Calculated properties

| compound | case | functional | remark | result |
|---|---|---|---|---|
| amorphous indium gallium oxide with an atomic In:Ga ratio of 1:5 | Ga atom (bonded to 4 O; 3.67 Å from the defect) at an O vacancy holding two H (charge +2; as one H on metal and a hydroxyl; the missing O was bonded to 1 In and 2 Ga; nearest metals Ga at 1.8 Å, Ga at 1.9 Å, In at 2.5 Å, Ga at 3.2 Å and Ga at 3.6 Å) | r2SCAN meta-GGA | such values missed their lab check; a learned potential made the glass; the sign means little, as η is near 1 | ⁷¹Ga quadrupolar coupling constant C_Q -11.1 MHz; asymmetry η<sub>Q</sub> of the quadrupole coupling tensor 0.90 |
| amorphous indium gallium oxide with an atomic In:Ga ratio of 1:2 | Ga atom (bonded to 4 O; 3.92 Å from the defect) at interstitial H (charge -1; as H on metal; nearest metals In at 1.7 Å, In at 2.3 Å, Ga at 3.0 Å, In at 3.1 Å and Ga at 3.1 Å) | HSE06 on r2SCAN geometries | such values missed their lab check; a learned potential made the glass; usually not the lowest form at this charge; the sign means little, as η is near 1 | ⁷¹Ga quadrupolar coupling constant C_Q 18.5 MHz |
| amorphous Ga<sub>2</sub>O<sub>3</sub> | Ga atom (bonded to 5 O at 1.82 to 2.18 Å), defect-free, quenched sample 7 | r2SCAN with semicore states | such values missed their lab check; a learned potential made the glass | ⁷¹Ga quadrupolar coupling constant C_Q -22.5 MHz |
| amorphous gallium zinc oxide with an atomic Ga:Zn ratio of 1:1 | Ga atom (bonded to 4 O; 3.59 Å from the defect) at interstitial H (charge +1; as a hydroxyl; nearest metals Zn at 2.3 Å, Zn at 2.4 Å, Zn at 2.4 Å, Zn at 2.6 Å and Ga at 3.6 Å) | LAK on r2SCAN geometries | such values missed their lab check; a learned potential made the glass | ⁷¹Ga quadrupolar coupling constant C_Q -26.8 MHz |